DFT results

ZrO2 glass, reaction Zr-O + H2O → Zr-OH + H-O of one molecule with one Zr-O bond, at one 1.99 Å bond picked for a low transition state, with the attacked Zr bonded to 6 O, and the leaving O to 2 Zr at an angle of 119° to the bond, with the molecule beside it, before it reacts
functional: r2SCAN+rVV10
remark: a learned potential made the glass; other bonds change too
separation between the Zr under attack and the departing O: 2.02 Å
d(Zr–O) between the attacked atom and the O from the molecule: 2.29 Å
d(O_molecule–H_transferred): 0.98 Å
distance between the leaving-group oxygen and the transferring hydrogen: 2.23 Å

amorphous ZrSiO4, reaction Zr-O + H2O → Zr-OH + H-O of one molecule with one Zr-O bond, at one 1.99 Å bond picked as typical, with the attacked Zr bonded to 8 O, and the leaving O to 1 Si and 1 Zr at an angle of 160° to the bond, in the product
functional: r2SCAN+rVV10
remark: a learned potential made the glass; other bonds change too; the attacked bond doesn't fully break
separation between the Zr under attack and the departing O: 2.34 Å
d(Zr–O) between the attacked atom and the O from the molecule: 2.45 Å
d(O_molecule–H_transferred): 3.14 Å
distance between the leaving-group oxygen and the transferring hydrogen: 1.05 Å